DFT results

The reaction Si-H* + B2H6 → Si-B2H5* + H2 on Si(100)-(2×1), with one H on each dimer atom (1.18 nm² cell) was studied in r2SCAN+rVV10 (remark: this method missed its lab check on barriers; a lower path may exist; other bonds change too), where its activation energy E_a referenced to the adsorbed state equals 1.44 eV and its TS energy relative to separated reactants equals 1.26 eV.
Within r2SCAN+rVV10, the reaction AlMe2(OiPr) → C5H12AlO* + H* (by C-H scission, on the surface's metal atoms; AlMe2(OiPr) = isopropoxodimethylaluminium) on clean TiN(100) (1.16 nm² cell) (remark: this method missed its lab check on barriers) is found to have an activation energy E_a referenced to the adsorbed state of 1.94 eV and a TS energy relative to separated reactants of -0.95 eV.
The reaction Cl* + H* → HCl(g) (recombinative desorption; both atoms leave one Ge atom) with both atoms from the first of two neighbouring top atoms that aren't dimerised (GeH-Cl and GeH-H) on Ge(001)-2×1:H (otherwise fully H-covered) at +1.5% in-plane strain (2.64 nm² cell) was studied in RPBE//r2SCAN+rVV10 (remark: r2SCAN+rVV10 missed its lab check on barriers), where its energy barrier equals 1.64 eV and its backward barrier from the adsorbed products equals 0.71 eV.
Within rev-vdW-DF2//r2SCAN+rVV10, the reaction N-H* + MoCp2H2 → N-MoH2(C5H5)* + CpH (MoCp2H2 = bis(cyclopentadienyl)dihydridomolybdenum) on NH2/NH3-terminated AlN(0001), with NH2 on 3/4 and NH3 on 1/4 of the topmost Al atoms (1.00 nm² cell) (remark: r2SCAN+rVV10 missed its lab check on barriers; the polar slab has an unscreened field) is found to have an activation energy E_a referenced to the adsorbed state of 3.09 eV and a TS energy relative to separated reactants of 2.49 eV.
Within RPBE//r2SCAN+rVV10, the reaction O-SiH(NMe2)2* + H → O-Si(NMe2)2* + H2 (hydrogen abstraction by a radical; following O-H* + SiH(NMe2)3 → O-SiH(NMe2)2* + HNMe2; the grafted Si is bonded to one O of the surface) on OH-terminated α-cristobalite SiO2(101), 4.9 single SiOH/nm² (1.63 nm² cell) (remark: not checked against measurements) is found to have an E_a (relative to the adsorbed state) of -0.03 eV, a transition state energy with respect to the isolated reactants of 0.05 eV, a backward barrier from the adsorbed products of 0.68 eV and a maximum uphill energy along the full pathway through desorption, from any state to any later one of 0.08 eV.
The reaction C6H11* + H2 → C6H12 + H* at a full inhibitor layer of 3-hexyne (bound by hexyne + H* → C6H11*; 2.5 per nm²) on a-HfO2 (6.7 OH/nm²) (1.19 nm² cell) was studied in optB88-vdW//r2SCAN+rVV10 (remark: r2SCAN+rVV10 missed its lab check on layers' densities and losses; a higher saddle may lie on the way; one patch of a glass that a learned potential made), where its activation energy E_a referenced to the adsorbed state equals 3.05 eV and its TS energy relative to separated reactants equals 2.94 eV.
The etch step *GaCl + Cl2(g) → *GaCl-Cl + Cl (on 1 N) (Cl2 splitting its Cl-Cl bond; once the site has reacted with 1 Cl2) on clean GaN(10-10) (0.99 nm² cell) was studied in rev-vdW-DF2//r2SCAN+rVV10 (remark: not checked against measurements; a barrierless path may exist; a higher saddle may lie on the way; a lower path may exist; the saddle covers only a later part of the step), where its E_a from the initial state of the path equals 0.50 eV and its TS energy relative to separated reactants equals -2.15 eV.
Within HSE06-D3(BJ)//r2SCAN+rVV10, the reaction Cl* + SiH3Me → H* + SiH2MeCl (SiH3Me = methylsilane) on Cl/Si0.5Ge0.5(100)-(2×1) (two Cl per dimer, one on each atom) (1.22 nm² cell) (remark: r2SCAN+rVV10 missed its lab check on barriers; one random arrangement of the alloy) is found to have an activation energy E_a referenced to the adsorbed state of 1.19 eV and a TS energy relative to separated reactants of 0.95 eV.
Within rev-vdW-DF2//r2SCAN+rVV10, the etch step (*N)2(*NH)SiF + HF(g) → (*N)2SiF2···*NH2 (HF adding across the Si-N back bond (to *NH); biaxially strained by +4%) on β-phase Si3N4 (0001) surface functionalized with NH2 at 6.0 groups/nm² and NH at 6.0 groups/nm² (1.62 nm² cell) (remark: r2SCAN+rVV10 missed its lab check on barriers; a higher saddle may lie on the way) is found to have a forward barrier from the adsorbed state of 1.13 eV, a barrier height relative to the separated reactants of 0.46 eV and a reverse barrier of 0.35 eV.
Within RPBE//r2SCAN+rVV10, the etch step *TiF + *F → TiF2(g) (the Ti is an adatom, and takes F from the terrace) on Ti(0001) with 7.6×10¹⁴ cm⁻² F adsorbed on the terrace (1.19 nm² cell) (remark: not checked against measurements; its electronic state is in doubt; r2SCAN+rVV10's magnetism here may be an artefact; the initial surface has a lower form) is found to have a reaction barrier of 0.41 eV.
The reaction C2H3O2* + H2 → AcOH + H* at a full inhibitor layer of acetic acid (bound by AcOH → C2H3O2* + ½ H2; 6.7 per nm²) on Cu (111), bare (1.48 nm² cell) was studied in optB88-vdW//r2SCAN+rVV10 (remark: r2SCAN+rVV10 missed its lab check on layers' densities and losses; a higher saddle may lie on the way; other bonds change too), where its activation energy E_a referenced to the adsorbed state equals 0.82 eV and its TS energy relative to separated reactants equals 0.78 eV.